Calculated properties

Task: estimate the GGA-PBEsol result for the (100) surface of matlockite (ClFPb) (4.1 Å thick).
Answer: E_vac − E_VBM 7.01 eV

In experiments on GaS (P63/mmc), the ionisation energy is 6.5 eV.
Q: What does r2SCAN+D3(BJ) give for a 2D slab of GaS [#166] (1L)?
A: The E_vac − E_VBM is 6.43 eV.

Q: What does WC give for the (010) Ag2Br3Li surface [#65] (8.4 Å thick)?
A: The E_vac − E_VBM is 5.03 eV.

Task: estimate the HSE06@PBE result for the (11-20) AlO3Y surface [#167] (10.5 Å thick).
Answer: E_vac − E_VBM 7.83 eV